Simulation summary

Q: What does DFT (r2SCAN) give for NaCdBO3 [C2/c]?
A: The average Cd-site bond length (6 nearest neighbors) is 2.300 Å.

Task: estimate the DFT (r2SCAN) result for ordered CdS0.375Se0.625 [C2/m].
Answer: average Cd-site bond length (6 nearest neighbors) 2.805 Å